Task: estimate the BEEF-vdW result for Ag<sub>3</sub>TlGa<sub>2</sub>Se<sub>6</sub> [C2/m, no. 12].
Answer: mean atomic volume 23.0 Å³/atom

Task: estimate the PBEsol result for PdCu [R-3m, no. 166] (P = 3 GPa).
Answer: mean density of states in a window of roughly ±0.2 eV centred on E<sub>F</sub> 0.465 states/eV per atom and Fermi-surface average of v<sub>F</sub> 6.442 10⁵ m/s

Q: What does SevenNet-0 (machine-learned potential) give for Al<sub>2</sub>Ga<sub>3</sub>N<sub>3</sub>As<sub>2</sub> [C2, no. 5] (ε<sub>biax</sub> = -1.5% in the (001) plane)?
A: The mean atomic volume is 15.4 Å³/atom.

Task: estimate the rSCAN result for MnAl [Pm-3m, no. 221].
Answer: net magnetization 1.58 μB/atom

Task: estimate the GAM result for Zr<sub>2</sub>V<sub>2</sub>SiGe [I4mm, no. 107].
Answer: mean atomic volume 16.2 Å³/atom

Task: estimate the LDA result for AgCu<sub>3</sub>S<sub>2</sub> [R-3m, no. 166] (remark: doubtful: it includes the strain energy of another functional's geometry).
Answer: formation enthalpy 0.00 eV per atom

Q: What does MACE-MPA-0 (machine-learned potential) give for CoCu<sub>4</sub>Al<sub>2</sub> [I4mm, no. 107] (remark: without LO-TO splitting)?
A: The ω<sub>max</sub>(Γ) is 270 1/cm.

Task: estimate the LDA result for ZrTeSe<sub>4</sub> [C2/m, no. 12] (ε<sub>biax</sub> = +1.5% in the (100) plane) (remark: doubtful: the gap is so narrow that the bands may be inverted).
Answer: electron effective mass m* 0.08 m0

Q: What does LDA+SOC give for Ti<sub>5</sub>Mo<sub>4</sub> [P-3m1, no. 164]?
A: The mean density of states in a window of roughly ±0.2 eV centred on E<sub>F</sub> is 1.204 states/eV per atom.

Task: estimate the HSE06 result for Ba<sub>2</sub>In<sub>3</sub>GaO<sub>8</sub> [P3, no. 143].
Answer: D<sub>calc</sub> 5.229 g/cm³, average nearest-neighbor distance 2.075 Å, a 5.653 Å, unit-cell edge length c 9.371 Å and ⟨d<sub>NN</sub>⟩ (In site, 4-fold coordination) 2.027 Å

Q: What does r2SCAN give for HfOSe [P4/nmm, no. 129] (ε<sub>biax</sub> = -1.5% in the (110) plane)?
A: The mean atomic volume is 14.4 Å³/atom.

Q: What does WC give for Cd<sub>4</sub>Sn<sub>2</sub>STe<sub>5</sub> [P3m1, no. 156]?
A: The mean density of states in a window of roughly ±0.4 eV centred on E<sub>F</sub> is 0.194 states/eV per atom.